Simulation summary

With DFT (r2SCAN), we obtain for YPd2Au4 (I4/mmm) a permittivity at 633 nm (ε1) of -6.2 and a permittivity at 633 nm (ε2) of 14. Experimentally, SnS (Pnma) has a cohesive energy of 3.53 eV per atom (heats of formation), a density of 5.2 g/cm³ (orthorhombic) and a formation enthalpy of -100 kJ/mol (298 K). With r2SCAN+rVV10, we obtain for alpha-SnS (Pnma) an energy above hull of 11 meV/atom, a cohesive energy of 3.78 eV/atom, a density of 5.12 g/cm³ and a formation energy with spin-orbit coupling of -0.501 eV/atom. Calculations on SrNiAl4 (Cmcm) with DFT (r2SCAN) yield an absorption of a small sphere in water (400 to 700 nm) of 15 μm²/μm³ and an absorption of a small sphere in water (700 to 1350 nm) of 4.6 μm²/μm³. Calculations on K3BeCl5 (I4/mcm) with r2SCAN+rVV10 yield an electron effective mass of 0.43 electron masses.